DFT results

According to DFT (PBEsol), a substitutional iron impurity at the cobalt site (FeCo) (next to 8 Co and 4 Ni) in Co5 Ni4 in I4/mmm (site fraction 1/15) has an electronic density of states near the Fermi level (within about 0.4 eV) of 1.101 states/eV per atom, a spin polarization near E$_{F}$ of -58.14 %, a total spin magnetic moment of the cell of 32.61 μB and a largest on-site spin moment of 2.560 μB.